[DFT (PBEsol)] trigonal PbMgS₂ (space group P3m1): volume = 27.7 Å³ per atom